Calculated properties

Q: What does r2SCAN+D3(BJ) give for BiSeBr (No. 11) (+1.12% [010]/[100] shear strain)?
A: The energy difference ΔE with respect to the unstrained lattice is 0.087 meV per atom and the τ_shear is 0.077 GPa.

Q: What does LDA give for KGaSnS4 (No. 82) ((001) plane strained biaxially by -0.75%)?
A: The energy difference ΔE with respect to the unstrained lattice is 0.411 meV per atom and the mean in-plane stress σ_∥ (positive = tensile) is -0.332 GPa.

Task: estimate the r2SCAN result for Mg4STe3 (No. 8) ((001) plane strained biaxially by -2%).
Answer: energy difference ΔE with respect to the unstrained lattice 4.148 meV per atom and mean in-plane stress σ_∥ (positive = tensile) -1.095 GPa

Q: What does PBEsol give for Mg2AlGa3O8 (No. 166) (+3% [11-20]/[1-100] shear strain)?
A: The energy difference ΔE with respect to the unstrained lattice is 2.690 meV per atom and the τ_shear is 2.813 GPa.

Q: What does PET-OMat-S (machine-learned potential) give for In2AlN3 (No. 119) ((001) plane strained biaxially by +0.75%)?
A: The energy difference ΔE with respect to the unstrained lattice is 0.831 meV per atom and the mean in-plane stress σ_∥ (positive = tensile) is 1.272 GPa.

Q: What does rVV10 give for LiCuHfBr6 (No. 146) (+0.75% [1-100]/[0001] shear strain)?
A: The energy difference ΔE with respect to the unstrained lattice is 0.027 meV per atom and the τ_shear is 0.042 GPa.

Q: What does rVV10 give for Sn2Ge3SeTe4 (No. 160) ((11-20) plane strained biaxially by -2.4%, remaining dimensions unchanged)?
A: The energy difference ΔE with respect to the unstrained lattice is 9.546 meV per atom and the mean in-plane stress σ_∥ (positive = tensile) is -2.258 GPa.

Q: What does SCAN give for GaAlAs2 (No. 156) ((0001) plane strained biaxially by +0.5%)?
A: The energy difference ΔE with respect to the unstrained lattice is 0.604 meV per atom and the mean in-plane stress σ_∥ (positive = tensile) is 0.879 GPa.

Q: What does Stillinger-Weber (force field) give for Cd2Zn2S3Te (No. 160) ((0001) plane strained biaxially by -3%, remaining dimensions unchanged)?
A: The energy difference ΔE with respect to the unstrained lattice is 32.94 meV per atom and the mean in-plane stress σ_∥ (positive = tensile) is -7.869 GPa.

Task: estimate the PBEsol result for InScAl3N5 (R3m) (+2.4% uniaxial strain along [0001], other dimensions held).
Answer: energy difference ΔE with respect to the unstrained lattice 7.589 meV per atom and uniaxial stress (tension positive) 8.213 GPa

Task: estimate the rev-vdW-DF2 result for Mg2Cd3Se3Te2 (No. 160) (-3.6% [0001] uniaxial strain).
Answer: energy difference ΔE with respect to the unstrained lattice 6.420 meV per atom and uniaxial stress (tension positive) -1.755 GPa

Task: estimate the PBEsol result for MgZrTeO6 (No. 149) ((11-20) plane strained biaxially by +3%).
Answer: energy difference ΔE with respect to the unstrained lattice 10.19 meV per atom and mean in-plane stress σ_∥ (positive = tensile) 3.893 GPa

Q: What does PBEsol give for Ba2GeSe4 (No. 40) ((001) plane strained biaxially by -1.6%)?
A: The energy difference ΔE with respect to the unstrained lattice is 2.041 meV per atom and the mean in-plane stress σ_∥ (positive = tensile) is -0.664 GPa.

Q: What does CHGNet 0.3.0+D3(BJ) (machine-learned potential) give for SrSnO3 (No. 63) (+0.8% [100] uniaxial strain)?
A: The energy difference ΔE with respect to the unstrained lattice is 0.498 meV per atom and the uniaxial stress (tension positive) is 1.512 GPa.

Task: estimate the PBEsol result for ilmenite-type ZnSnO3 ((0001) plane strained biaxially by +1.5%).
Answer: energy difference ΔE with respect to the unstrained lattice 5.513 meV per atom and mean in-plane stress σ_∥ (positive = tensile) 5.102 GPa

Task: estimate the PET-OMAD-S (machine-learned potential) result for Hf5TiS6 (No. 189) ((0001) plane strained biaxially by +2%, remaining dimensions unchanged).
Answer: energy difference ΔE with respect to the unstrained lattice 13.30 meV per atom and mean in-plane stress σ_∥ (positive = tensile) 6.228 GPa

Task: estimate the MS0 result for Ba2ZrPbO6 (No. 225) (+0.5% [111] uniaxial strain).
Answer: energy difference ΔE with respect to the unstrained lattice 0.180 meV per atom and uniaxial stress (tension positive) 0.935 GPa

Q: What does PBEsol give for InGa2AlP4 (P-4m2) (+0.5% biaxial strain in the (001) plane)?
A: The energy difference ΔE with respect to the unstrained lattice is 0.333 meV per atom and the mean in-plane stress σ_∥ (positive = tensile) is 0.597 GPa.

Task: estimate the AM05 result for Pb5S2Se2Te (No. 160) (-1% [0001] uniaxial strain).
Answer: energy difference ΔE with respect to the unstrained lattice 0.426 meV per atom and uniaxial stress (tension positive) -0.470 GPa

Task: estimate the r2SCAN result for GaAlN2 (No. 123) ((100) plane strained biaxially by -2%).
Answer: energy difference ΔE with respect to the unstrained lattice 15.31 meV per atom and mean in-plane stress σ_∥ (positive = tensile) -13.98 GPa

Task: estimate the MACE-MPA-0 (machine-learned potential) result for BaSrTa2O6 (No. 123) (+1.2% [001]/[110] shear strain).
Answer: energy difference ΔE with respect to the unstrained lattice 0.317 meV per atom and τ_shear 0.619 GPa

Task: estimate the r2SCAN result for AgBiOSe (No. 129) ((110) plane strained biaxially by +1.5%).
Answer: energy difference ΔE with respect to the unstrained lattice 3.826 meV per atom and mean in-plane stress σ_∥ (positive = tensile) 2.089 GPa

Q: What does rev-vdW-DF2 give for 2H-WSe2 (P63/mmc) (+1.5% uniaxial strain along [11-20])?
A: The energy difference ΔE with respect to the unstrained lattice is 2.458 meV per atom and the uniaxial stress (tension positive) is 2.562 GPa.

Task: estimate the PET-MAD-S 1.6+D3(BJ) (machine-learned potential) result for RbTaF6 (No. 225) (+2% [111] uniaxial strain).
Answer: energy difference ΔE with respect to the unstrained lattice 0.402 meV per atom and uniaxial stress (tension positive) 0.245 GPa

Q: What does r2SCAN+D4 give for GaSiO3 (P-31m) (+0.75% shear strain between [0001] and [11-20])?
A: The energy difference ΔE with respect to the unstrained lattice is 0.086 meV per atom and the τ_shear is 0.324 GPa.

Q: What does PET-OMat-S (machine-learned potential) give for LiCd2GaS4 (No. 121) ((001) plane strained biaxially by +3%)?
A: The energy difference ΔE with respect to the unstrained lattice is 5.927 meV per atom and the mean in-plane stress σ_∥ (positive = tensile) is 1.268 GPa.

Q: What does PET-OMat-S (machine-learned potential) give for Ca2SF2 (No. 164) (+3% [0001]/[1-100] shear strain)?
A: The energy difference ΔE with respect to the unstrained lattice is 2.237 meV per atom and the τ_shear is 1.335 GPa.

Q: What does PBEsol give for Y2Se3 (C2/m) (-1.5% biaxial strain in the (001) plane)?
A: The energy difference ΔE with respect to the unstrained lattice is 3.614 meV per atom and the mean in-plane stress σ_∥ (positive = tensile) is -1.422 GPa.

Q: What does SOGGA give for KLaS2 (No. 166) (-3% [1-100] uniaxial strain)?
A: The energy difference ΔE with respect to the unstrained lattice is 5.397 meV per atom and the uniaxial stress (tension positive) is -1.973 GPa.

Q: What does r2SCAN give for wurtzite MgSe (P63mc) (+3.6% biaxial strain in the (11-20) plane)?
A: The energy difference ΔE with respect to the unstrained lattice is 16.45 meV per atom and the mean in-plane stress σ_∥ (positive = tensile) is 2.852 GPa.

Task: estimate the GFN1-xTB (tight binding) result for Be2SeTe (No. 122) ((100) plane strained biaxially by +2.25%).
Answer: energy difference ΔE with respect to the unstrained lattice 9.023 meV per atom and mean in-plane stress σ_∥ (positive = tensile) 3.253 GPa

Q: What does PBEsol give for LaPtSbO6 (No. 149) ((0001) plane strained biaxially by -1.6%)?
A: The energy difference ΔE with respect to the unstrained lattice is 5.460 meV per atom and the mean in-plane stress σ_∥ (positive = tensile) is -3.964 GPa.